Computed values

wurtzite aluminum nitride, pair made of a N vacancy and a Sc substitutional on Al, charge -2, spin 1/2, about C1 symmetry, nucleus: Al with 3 N at 1.95 to 1.98 Å, 2.77 Å from the atom with the most spin | r2SCAN on HSE06 geometries | e²qQ/h of ²⁷Al -5.61 MHz | N↑ − N↓ in the atom's Voronoi cell 0.170 electrons